First-principles data

[r2SCAN meta-GGA] amorphous InGaZnO4 of low density (5.53 g/cm³), O atom (bonded to 2 In and 1 Ga; 3.13 Å from the defect) at an O vacancy holding two H (charge +2; as one H on metal and a hydroxyl; the missing O was bonded to 2 In and 2 Zn; nearest metals In at 1.9 Å, In at 2.1 Å, Zn at 2.4 Å, Zn at 3.1 Å and Ga at 3.6 Å) (remark: not checked against measurements; a learned potential made the glass; without the cell's charged background, about 0.2 eV higher per unit of positive charge; with the core hole its sign may differ): O 1s binding energy shift in the initial-state approximation, relative to the O mean in the pristine film = -0.27 eV, O 1s binding energy shift without final-state effects, relative to the same atom in the absence of the defect = 0.16 eV
[PBEsol ΔSCF on r²SCAN+rVV10 geometries] amorphous SiO2 surface with OH at an areal density of 4.1 nm⁻², B atom (bonded to 3 H, and to O of the surface) of intact adsorbed BH3, coverage = 0.69/nm2 (remark: its lab check passed, but had no case like this; one small patch, and a learned potential made the glass; the surface is metastable, as it has a lower form; at best metastable, as a reacted form is lower): BE(B 1s) relative to E_vac of the surface prior to adsorption (single-line experimental calibration) = 194.77 eV
[r²SCAN+rVV10] H-Si(100) surface (2×1, 1 H on each dimer atom), etch step (*Si)2(*SiH)Si(OCH3) + HF(g) → (*Si)2SiF(OCH3) + *SiH2 (HF breaking the Si-Si dimer bond), 1.18 nm² surface cell (remark: its k-points omit Γ, so the gap may be too wide): slab valence band maximum (VBM) including surface states, relative to vacuum, before reaction = -5.19 eV, slab conduction band minimum (CBM) including surface states, relative to vacuum, before reaction = -3.55 eV
[PBE0-D3(BJ)//ωB97X-D3(BJ)] gaseous Al(O2CH)3, name: tris(formato)aluminium (remark: not checked against measurements): IE_v = 11.38 eV, IE_ad (rearranged cation structure) = 10.22 eV